Simulation summary

We ran DFT-r2SCAN on the Al-O pair (Al on Si's site and O off-centre on a vacant Ni site) in NiSi in Pnma (MnP type structure, 96-site supercell, 1.81 Å apart, on lattice sites 2.36 Å apart, sharing no host neighbours, O beside 2 Si) and found that its shortest O-Si interatomic distance is 1.77 angstrom and its distance of the oxygen atom from its nominal lattice position is 1.17 angstrom.

When near-interface oxygen vacancy in a-Al₂O₃/a-InGaZnO₄ (2.0 Å from interface 1 in a-Al₂O₃, coordinated by 2 Al and 1 In) is calculated with DFT-r2SCAN (remark: one site in one model; one charge is only metastable; a lower structure may be missing; the same calculation in HSE06 missed its lab check), the +2/+1 trap level above the valence band edge of amorphous InGaZnO₄ is 2.47 eV and the +2/0 trap level above the valence band edge of amorphous InGaZnO₄ is 2.01 eV.

We ran r2SCAN-D4/SMD//B3LYP-D4 on OH⁻ attack with Si–N bond breaking at the Si(NH₂)₂-NH site of a Si(NH₂)₂NH(SiH₂NH) ring cluster representing silicon nitride in aqueous medium (explicit solvation by 3 further H2O, 1 mol dm⁻³ etchant, by an associative mechanism) (remark: this method missed its lab check; ωB97M-V's Si-N barriers are far below those from measured etch rates) and found that its activation free energy at 25 °C (largest rise from the reactants or any earlier minimum) is 51.4 kJ/mol and its log10 of the Eyring rate constant per bond (s⁻¹) at 25 °C and 1 M etchant is 3.8.

When Ge-doped tetragonal ZrO₂ (P42/nmc) with 6.25% of the cation sites substituted (lattice-matched to the polar phase's (111) plane under +1% biaxial strain, own minimum-energy orientation, cation disorder from a single Zr₃₀Ge₂O₆₄ SQS) is calculated with r2SCAN+rVV10, the effective coordination of Ge atoms is 4.0, the average length of bonds to Ge is 1.799 angstrom, the effective coordination of Zr atoms is 6.4, the average length of bonds to Zr is 2.142 angstrom, the effective coordination of O atoms is 3.0 and the average length of bonds to O is 2.101 angstrom.

We ran DFT-r2SCAN on a-In₂O₃ with interstitial H (in charge state -1, bonded as H–O(In)3 with O–In distances 2.19, 2.24, 2.28 Å, next O 1.56 Å from H) (remark: a learned potential made the glass; this method's wavenumbers just missed their lab check) and found that its harmonic wavenumber of the O–H stretching mode is 2937 cm^-1, its oxygen–hydrogen bond length is 1.004 angstrom and its Bader net charge on hydrogen is 0.61 e.

When an In atom (bonded to 5 O; 3.60 Å from the defect) at an O vacancy holding two H (charge +2; as one H on metal and a hydroxyl; the missing O was bonded to 4 In and 1 Zn; nearest metals Zn at 2.0 Å, In at 2.3 Å, In at 2.6 Å, In at 2.7 Å and In at 2.8 Å) in amorphous In-Zn-O with In:Zn = 5:1 is calculated with DFT-r2SCAN (remark: not checked against measurements; a learned potential made the glass; without the cell's charged background, about 0.2 eV higher per unit of positive charge; with the core hole its sign may differ), the initial-state In 1s core-level shift (CLS) from the mean In binding energy in the defect-free film is 0.09 eV and the initial-state contribution to the In 1s binding energy shift, referenced to the same atom with no defect present is 0.04 eV.

When gaseous SiMe3I (name: iodotrimethylsilane) is calculated with ωB97M-V without VV10//ωB97X-D3(BJ), the permanent electric dipole moment is 2.51 D.

When the reaction Si2H6(g) + H* → SiH3* + SiH4(g) (exchange with a surface group; the molecule's Si atom gives one of its own H atoms to the leaving group, and takes the surface's) at a surface Si atom on H-covered Si(001)-2×1, strained by −1.5% in its plane (2.29 nm² cell) is calculated with transition-state theory on ωB97M-V//r2SCAN+rVV10 with a CCSD(T) cluster correction (remark: not checked against measurements), the log10 r (r in s⁻¹ per free site), from the gas phase at 1 Torr and 400 °C is -9.6, the log10 r (r in s⁻¹ per free site), from the gas phase at 1 Torr and 600 °C is -6.8, the log10 r (r in s⁻¹ per free site), from the gas phase at 1 Torr and 800 °C is -5.0, the log10 r (r in s⁻¹ per free site), from the gas phase at 1 Torr and 1000 °C is -3.7, the log10 of the rate constant in s⁻¹ from the adsorbed state at 400 °C is -2.2 and the log10 of the rate constant in s⁻¹ from the adsorbed state at 600 °C is 1.2.

When NH₃-promoted Si–N hydrolysis of the silicon nitride model cluster Si(OH)₃-N(SiH₃)₂ in water (explicit solvation by 3 further H2O, 1 mol dm⁻³ etchant, by an associative mechanism) is calculated with ωB97M-V/SMD//B3LYP-D4 (remark: this method missed its lab check), the electronic energy of the pre-reaction complex with respect to the separated reactants is -52.1 kJ/mol, the ΔE_elec of TS1 (Si–O formation, H transfer) vs. separated reactants is -9.2 kJ/mol, the electronic energy change on forming the intermediate adduct from the isolated reactants is -35.9 kJ/mol, the E_elec(TS2, Si–N breaking and H transfer) − E_elec(separated reactants) is 6.6 kJ/mol and the ΔE_el(separated reactants → product complex) is -69.8 kJ/mol.

When gaseous PbCl (name: lead monochloride) is calculated with r2SCAN-D4//ωB97X-D3(BJ) (remark: not checked against measurements), the ionization energy without geometry relaxation is 7.54 eV, the adiabatic ionisation energy is 7.48 eV, the vertical electron affinity is 1.16 eV, the adiabatic electron affinity E_ea is 1.32 eV and the vertical detachment energy (VDE) of the anion is 1.38 eV.

We ran DFT-r2SCAN on F diffusing interstitially in monoclinic hafnium oxide in P2₁/c (path: the lowest for long-range travel within one plane, charge -1) (remark: it may have changed its form; not checked against measurements) and found that its hopping barrier for (001) biaxial strain of -2% is 1.754 eV and its hopping barrier for (001) biaxial strain of +2% is 1.227 eV.

We ran DFT-r2SCAN on Sb on Sc's site in ScAl7N8 in Cm (an ordered alloy) and found that its Sb–N nearest-neighbour bond length for charge +2 is 1.96 angstrom, its distance of the Sb atom from the lattice site, charge +2 is 0.03 angstrom, its Sb–N nearest-neighbour bond length for charge +1 is 2.04 angstrom, its distance of the Sb atom from the lattice site, charge +1 is 0.14 angstrom, its Sb–N nearest-neighbour bond length for charge 0 is 2.05 angstrom and its distance of the Sb atom from the lattice site, charge 0 is 0.10 angstrom.

We ran PBEsol on r2SCAN+rVV10 geometries on a slab model of the orthorhombic Pca21 ZrO₂ (100) surface (free-standing, 6 cation layers) (bare slab, polar direction along c) (remark: not checked against measurements) and found that its surface formation energy (mean of both faces) is 1.46 J/m2, its relative energy ΔE referenced to monoclinic P21/c bulk is 442.3 meV per cation, its energy of the uncleaved crystal above the bulk monoclinic phase (space group P21/c) is 52.3 meV per cation and its absolute vacuum-level difference between the two surfaces is 0.00 eV.

When the gas-phase dissociative electron attachment e⁻ + HfMeF2 → HfMeF⁻ + F is calculated with B2GP-PLYP-D3(BJ)//ωB97X-D3(BJ) (remark: not checked against measurements), the reaction threshold energy from thermochemistry at 0 K is 6.28 eV.

We ran DFT-PBEsol on Mo self-diffusion along the coincidence interface of Mo(110) with Ru(0001) (domain matching at 15:16 surface unit cells, 24.7° twist, Ru carrying strains of 3% and 0.9%) (remark: the same calculation in r2SCAN missed its lab check; an idealized interface) and found that its V_Mo formation energy is 1.98 eV.

We ran r2SCAN with HSE06 band edges on a Re-for-Al substitution in alpha-alumina in R-3c (remark: spin-orbit coupling matters here, and is left out; less sure for a partly filled d or f shell; the host's gap may be too narrow) and found that its trap level E_t − E_v (1+/2+) is 2.08 eV, its trap depth E_c − E_t (1+/2+) is 6.03 eV, its trap level E_t − E_v (0/1+) is 4.80 eV, its trap depth E_c − E_t (0/1+) is 3.31 eV, its trap level E_t − E_v (1−/0) is 6.10 eV and its trap depth E_c − E_t (1−/0) is 2.01 eV.

When wurtzite GaN co-doped with Mg (12.5% of cation sites) and Mo (4.17% of cation sites) (no applied stress, one SQS realization with cell contents Ga₄₀Mg₆Mo₂N₄₈) is calculated with DFT-HSE06 (remark: not checked against measurements), the open-circuit longitudinal sound velocity along the c axis is 7.67 km/s.

We ran DFT-r2SCAN on a Cl substitutional in cubic silver in Fm-3m and found that its Ω_rel (supercell size: 216 sites) is 7.3 Å³, its nearest defect atom–Ag distance is 2.96 angstrom and its Bader charge on the Cl point-defect atom is -0.58 e.

When gaseous [MgH2]2 is calculated with PBE0-D3(BJ), the shortest centre–ligand Mg–H bond length is 1.698 angstrom, the d_max(Mg-H), center to ligand is 1.881 angstrom, the IAO charge on the central Mg is 1.32 e, the Bader partial charge on the Mg centre is 1.59 e and the M–M distance, where M is the central atom is 2.776 angstrom.

We ran HSE06 on r2SCAN geometries on an O atom (bonded to 2 Ga and 2 Zn; 3.69 Å from the defect) at an O vacancy holding two H (charge +2; as one H on metal and a hydroxyl; the missing O was bonded to 1 Ga and 3 Zn; nearest metals Ga at 1.9 Å, Zn at 1.9 Å, Zn at 2.1 Å, Zn at 2.8 Å and Zn at 3.3 Å) in amorphous Ga-Zn-O with Ga:Zn = 1:2 (remark: such values missed their lab check; a learned potential made the glass) and found that its ¹⁷O quadrupolar coupling constant C_Q is 3.90 MHz.

When the gas-phase ion-pair formation e⁻ + Ir(acac)(CO) → Ir(acac)⁻ + CO⁺ + e⁻ (acac: acetylacetonato) is calculated with ωB97M-V//ωB97X-D3(BJ) (remark: not checked against measurements; a ground state's spin is unsure), the reaction threshold energy from thermochemistry at 0 K is 16.39 eV.

We ran ωB97X-D3(BJ) on the transition state of the gas-phase ligand exchange MoH2Cp2 + Al(CH3)3 → MoH(CH3)Cp2 + AlH(CH3)2 (singlet path) and found that its magnitude of the imaginary vibrational frequency is 498 cm^-1, its internuclear distance R(Mo–Al) of the additional bond between the two reactant fragments is 3.25 angstrom, its Mo–Al Mayer BO (additional inter-reactant bond) is 0.17 and its Hirshfeld charge of the first reactant fragment is 0.42 e.

We ran transition-state theory on ωB97M(2)//PBE0-D3(BJ) on the gas-phase reaction In(iPr-amd)3 + H2O → In(OH)(iPr-amd)2 + HiPr-amd (iPr-amd: N,N'-diisopropylacetamidinato) (remark: not checked against measurements; the saddle lies below the separated products; the barrier from the reactants' complex may be much higher) and found that its log10 of the effective first-order rate constant in s⁻¹ for 100 Pa of coreactant at 200 °C is 0.1, its log10 of the effective first-order rate constant in s⁻¹ for 100 Pa of coreactant at 300 °C is 0.4 and its log10 of the effective first-order rate constant in s⁻¹ for 100 Pa of coreactant at 400 °C is 0.6.

We ran ωB97M-V//ωB97X-D3(BJ) on gaseous GeMe2(iPr) (name: isopropyldimethylgermanium) and found that its Ge 4p character of the vertically ionized orbital is 65 %, its C 2p character of the vertically ionized orbital is 13 %, its Ge 4s character of the vertically ionized orbital is 10 %, its H 1s character of the vertically ionized orbital is 8 % and its r_rms (ionized orbital, vertical ionization) is 1.8 angstrom.

We ran RPBE on rescaled r2SCAN geometries on H migration by the interstitial mechanism in RuTi in Pm-3m (remark: not checked against measurements) and found that its classical energy barrier to three-dimensional migration (no ZPE) is 0.31 eV and its migration energy E_m for three-dimensional diffusion including r2SCAN ZPE is 0.30 eV.

When La,Ge-codoped t-ZrO₂ (P42/nmc) with 12.5% La and 6.25% Ge on the cation sublattice and 3.12% of O sites vacant for charge compensation (no applied stress, one SQS realization with cell contents Zr₂₆La₄Ge₂O₆₂) is calculated with r2SCAN+rVV10 (remark: the tetragonal cell is distorted, and is tetragonal only on average), the volume/cation is 34.68 Å³.

When the recoil ejection of Mo from the surface of pristine Mo(110) (outermost Mo atom (10 Mo–Mo bonds to the surface) given a recoil energy of 8.041 eV along the outward normal, 0.84 nm² cell, 0 K, single trajectory) is calculated with r2SCAN molecular dynamics, the magnetization integrated over the atomic spheres of the Mo at 14.4 fs is 0.00 μ_B, the magnetization integrated over the atomic spheres of the Mo at 26.79 fs is 2.06 μ_B, the magnetization integrated over the atomic spheres of the Mo at 43.26 fs is 3.20 μ_B, the magnetization integrated over the atomic spheres of the Mo at 62.05 fs is 3.86 μ_B, the magnetization integrated over the atomic spheres of the Mo at 80.08 fs is 4.12 μ_B and the magnetization integrated over the atomic spheres of the Mo at 105.96 fs is 4.32 μ_B.

We ran DFT-r2SCAN on a Si-for-O substitution in rutile titanium dioxide and found that its number of unpaired electrons in the +6 charge state is 0.0 and its number of unpaired electrons in the +3 charge state is 1.

We ran rev-vdW-DF2//r2SCAN+rVV10 on the reaction C5HF6O2* + H2 → Hhfac + H* at a full inhibitor layer of hexafluoroacetylacetone (enol) (bound by Hhfac → C5HO2F6* + ½ H2; 2.0 per nm²) on bare W(110) (1.48 nm² cell) (remark: r2SCAN+rVV10 missed its lab check on layers' densities and losses; the adsorbed molecule has a nearly broken bond) and found that its E_TS − E_IS, with the adsorbed state as initial state (IS) is 1.27 eV.

We ran DFT-r2SCAN on an O atom (neighbours Zn at 1.94 Å (which has 5 O), Zn at 2.00 Å (4 O), In at 2.06 Å (5 O), Zn at 2.20 Å (6 O); 3.27 Å from the defect) at an O vacancy holding one H (charge -1; as H on metal; the missing O was bonded to 3 In and 1 Ga; nearest metals In at 2.1 Å, In at 2.3 Å, Ga at 2.4 Å, In at 2.6 Å and Ga at 3.7 Å) in a-InGaZnO₄ (remark: such values missed their lab check; a learned potential made the glass; metals trap two of the electrons, and in HSE06 such forms are almost never as stable as charge +1) and found that its ¹⁷O quadrupolar coupling constant C_Q is -3.52 MHz and its asymmetry parameter η of the electric field gradient tensor is 0.63.

We ran scalar-relativistic CCSD(T) on a single gas-phase pair of neutral Be and Os atoms (lowest state found, E(AB) − E(A) − E(B)) (remark: not checked against measurements; lacks spin-orbit coupling, which matters here; less sure, as one determinant describes the pair poorly) and found that its E_int at R = 1.8 Å is -1.098 eV.

When an interstitial Cu atom in α-quartz silica in P3₂21 (0 charge state, S = 1/2, symmetry close to C2) is calculated with PBEsol on HSE06 geometries (remark: this charge is never the stable one), the sum of Cu atomic spin populations is 0.36 electrons, the sum of O atomic spin populations is 0.48 electrons and the sum of Si atomic spin populations is 0.17 electrons.